DFT results

glassy HfO2-SiO2-ZrO2 (molar ratio 50:34:16) by r²SCAN with HSE06's shift (remark: a learned potential made the glass) → theoretical Tauc optical gap 5.67 eV, RI at 633 nm 1.886
glassy Ge15Sb22Se63 (at.%) by DFT-r2SCAN (remark: a learned potential made the glass) → static dielectric constant 14.8
glassy SnO2–Ga2O3–SiO2 (81.9 mol% SnO2, 6.4 mol% Ga2O3, 11.7 mol% SiO2) by r²SCAN with HSE06's shift (remark: a learned potential made the glass) → theoretical Tauc optical gap 2.51 eV, RI at 633 nm 1.996
glassy Al2O3–SiO2–TiO2 (43.9 mol% Al2O3, 48.9 mol% SiO2, 7.2 mol% TiO2) by DFT-HSE06 (remark: a learned potential made the glass) → theoretical gap with tail states 4.69 eV
glassy Ge38As14Se48 (at.%) by r²SCAN with HSE06's shift (remark: a learned potential made the glass; this method failed a lab check: Tauc gap, between like materials) → theoretical Tauc optical gap 0.992 eV
glassy SiO2–SrO–B2O3 (55.7 mol% SiO2, 30.7 mol% SrO, 13.6 mol% B2O3) by r²SCAN+rVV10 (remark: a learned potential made the glass) → mass density ρ_m 2.965 g/cc, Young's modulus 54.3 GPa, average cation coordination 4.63, mean bond distance 1.994 Å, ΔE_f -2.99 eV per atom
amorphous Si58La36Zn6 oxide by r²SCAN+rVV10 (remark: a learned potential made the glass) → mass density ρ_m 4.227 g/cc, Young's modulus 75.4 GPa, average cation coordination 5.16, mean bond distance 2.091 Å, ΔE_f -3.24 eV per atom
glassy GeO2–TiO2–Nb2O5 (45.2 mol% GeO2, 41.8 mol% TiO2, 13 mol% Nb2O5) by r²SCAN with HSE06's shift (remark: a learned potential made the glass) → theoretical Tauc optical gap 4.41 eV, RI at 633 nm 2.008
amorphous In76Zn24 oxide by r²SCAN with HSE06's shift (remark: a learned potential made the glass) → RI at 633 nm 2.162
glassy SiO2–CaO–Li2O–TiO2 (61.3 mol% SiO2, 18.3 mol% CaO, 7.5 mol% Li2O, 12.9 mol% TiO2) by r²SCAN+rVV10 (remark: a learned potential made the glass) → mass density ρ_m 2.576 g/cc, Young's modulus 66.9 GPa, average cation coordination 4.44, mean bond distance 1.884 Å, ΔE_f -3.04 eV per atom
amorphous Co60B20Ti10Zr10 by DFT-r2SCAN (remark: a learned potential made the glass) → mass density ρ_m 7.549 g/cc, average atomic coordination 11.9, mean bond distance 2.511 Å, ΔE_f -0.151 eV per atom
glassy Ge13Se75S12 (at.%) by r²SCAN+rVV10 (remark: a learned potential made the glass) → mass density ρ_m 3.982 g/cc, Young's modulus 12.4 GPa, average atomic coordination 2.26, mean bond distance 2.340 Å, ΔE_f -0.0341 eV per atom
glassy Ga12Ge25Se63 (at.%) by r²SCAN with HSE06's shift (remark: a learned potential made the glass) → RI at 1550 nm 2.573
glassy SiO2–P2O5–Li2O (80.2 mol% SiO2, 10.2 mol% P2O5, 9.6 mol% Li2O) by r²SCAN with HSE06's shift (remark: a learned potential made the glass) → theoretical Tauc optical gap 7.47 eV, RI at 633 nm 1.468
glassy SnO2–ZnO–Ga2O3–Al2O3 (64.4 mol% SnO2, 22.6 mol% ZnO, 7.9 mol% Ga2O3, 5.1 mol% Al2O3) by r²SCAN+rVV10 (remark: a learned potential made the glass) → mass density ρ_m 5.976 g/cc, Young's modulus 123 GPa, average cation coordination 5.26, mean bond distance 2.010 Å, ΔE_f -1.87 eV per atom
amorphous Si24Ge15Sb10S51 by r²SCAN with HSE06's shift (remark: a learned potential made the glass; this method failed a lab check: Tauc gap, between like materials) → theoretical Tauc optical gap 1.41 eV
glassy HfO2–Lu2O3–TiO2 (85.1 mol% HfO2, 6.4 mol% Lu2O3, 8.5 mol% TiO2) by DFT-r2SCAN (remark: a learned potential made the glass) → static dielectric constant 19.6
glassy HfO2–MgO–Nb2O5–Al2O3 (69.9 mol% HfO2, 20.8 mol% MgO, 5.5 mol% Nb2O5, 3.8 mol% Al2O3) by r²SCAN+rVV10 (remark: a learned potential made the glass) → mass density ρ_m 7.828 g/cc, Young's modulus 139 GPa, average cation coordination 6.04, mean bond distance 2.068 Å, ΔE_f -3.49 eV per atom
glassy Al2O3–SiO2–B2O3 (37.9 mol% Al2O3, 57.1 mol% SiO2, 5 mol% B2O3) by DFT-r2SCAN (remark: a learned potential made the glass) → static dielectric constant 5.75
amorphous In50Zn38Sn12 oxide by r²SCAN+rVV10 (remark: a learned potential made the glass) → mass density ρ_m 6.470 g/cc, Young's modulus 109 GPa, average cation coordination 5.13, mean bond distance 2.094 Å, ΔE_f -1.70 eV per atom
glassy Ge18As27Te28.6Se26.4 (at.%) by r²SCAN+D3 (remark: a learned potential made the glass) → formation energy E_f -0.00313 eV per atom
glassy La2O3–SiO2–Al2O3 (42.9 mol% La2O3, 49.6 mol% SiO2, 7.5 mol% Al2O3) by r²SCAN with HSE06's shift (remark: a learned potential made the glass) → theoretical Tauc optical gap 5.89 eV, RI at 633 nm 1.861
amorphous Hf40Zr33Ta27 oxide by r²SCAN+rVV10 (remark: a learned potential made the glass) → mass density ρ_m 7.806 g/cc, Young's modulus 134 GPa, average cation coordination 6.35, mean bond distance 2.085 Å, ΔE_f -3.50 eV per atom
glassy SnO2–Al2O3–SiO2 (66.7 mol% SnO2, 13 mol% Al2O3, 20.3 mol% SiO2) by r²SCAN+rVV10 (remark: a learned potential made the glass) → mass density ρ_m 5.138 g/cc, Young's modulus 113 GPa, average cation coordination 5.21, mean bond distance 1.948 Å, ΔE_f -2.23 eV per atom
glassy In7As31Se62 (at.%) by r²SCAN with HSE06's shift (remark: a learned potential made the glass) → RI at 1550 nm 2.936
glassy Y2O3–ZrO2 (58.7 mol% Y2O3, 41.3 mol% ZrO2) by r²SCAN+rVV10 (remark: a learned potential made the glass) → mass density ρ_m 5.207 g/cc, Young's modulus 118 GPa, average cation coordination 6.24, mean bond distance 2.248 Å, ΔE_f -3.79 eV per atom
glassy Si0.73Al0.27O0.69N0.78 by DFT-r2SCAN (remark: a learned potential made the glass) → static dielectric constant 7.40
glassy Sb40Te12Se48 (at.%) by DFT-r2SCAN (remark: a learned potential made the glass) → static dielectric constant 36.0
glassy Si0.9Al0.1O1.12N0.55 by r²SCAN+rVV10 (remark: a learned potential made the glass) → mass density ρ_m 2.699 g/cc, Young's modulus 132 GPa, average cation coordination 4.01, mean bond distance 1.686 Å, ΔE_f -2.25 eV per atom
glassy Si0.81Ca0.19O0.3N1.01 by r²SCAN+rVV10 (remark: a learned potential made the glass) → mass density ρ_m 2.958 g/cc, Young's modulus 175 GPa, average cation coordination 4.45, mean bond distance 1.943 Å, ΔE_f -1.58 eV per atom
glassy La2O3–TiO2 (58.7 mol% La2O3, 41.3 mol% TiO2) by r²SCAN with HSE06's shift (remark: a learned potential made the glass) → theoretical Tauc optical gap 4.73 eV, RI at 633 nm 2.112
glassy La2O3–ZrO2–HfO2 (66.7 mol% La2O3, 21.7 mol% ZrO2, 11.7 mol% HfO2) by r²SCAN with HSE06's shift (remark: a learned potential made the glass) → theoretical Tauc optical gap 5.04 eV, RI at 633 nm 2.092